First-principles data

| formula | symmetry | case | method | remark | result |
|---|---|---|---|---|---|
| tetragonal CSe2 | P4_2/mnm, tetragonal | at 1.5 GPa | GLLB-SC | doubtful | hole effective mass m_h* harmonically averaged over directions 0.675 m_e |
| rhombohedral TaCoSi | R-3m, rhombohedral | - | DFT-HSE06 | - | calculated bandgap 0.6 eV |
| monoclinic Cu2SiS3 | - | +3% biaxial strain in the (001) plane | DFT-PBEsol | - | volume 18 Å3/atom |
| tetragonal Na2FeSnSe4 | I-4, tetragonal | - | PBEsol+DMFT | not the ground state | maximum long-time d-shell magnetic moment in the paramagnetic phase 3.768 μB; largest instantaneous d-shell magnetic moment 3.818 μB |
| tetragonal FeCo5Al4 | P4/mmm, tetragonal | - | DFT-r2SCAN | - | DOS near E_F (about ±0.2 eV) 0.252 states/eV per atom; spin polarization near the Fermi level 42.79 %; maximum atom-resolved spin moment 2.998 μB |
| hexagonal LaNiAl | P-6m2, hexagonal | - | DFT (LDA) | - | DOS near E_F (about ±0.2 eV) 0.953 states/eV per atom; average v_F 3.532 10⁵ m/s |
| tetragonal CrAu2 | I4/mmm, tetragonal | +2.4% uniaxial strain along [001] | MACE-MPA-0 (machine-learned potential) | - | volume 17 Å3/atom |
| cubic Cs2NaTiCl6 | Fm-3m, cubic | at 1.5 GPa | SOGGA11 | - | volume 34 Å3/atom |
| ZnAlSbSe | R3m | - | MACE-MPA-0 (machine-learned potential) | - | lowest zone-center optical phonon frequency (negative if imaginary) 46.43 cm⁻¹ |
| cubic ScIr2Cd | Fm-3m, cubic | - | DFT-PBEsol | - | calculated bandgap 0.0 eV |
| Ga4BPAs4 | Imm2 | - | PET-OMAD-S (machine-learned potential) | - | volume 20 Å3/atom |
| rhombohedral HfCoNiSi3 | R3m, rhombohedral | +1.5% biaxial strain in the (0001) plane, other dimensions held | r2SCAN-L | - | DOS near E_F (about ±0.2 eV) 0.340 states/eV per atom |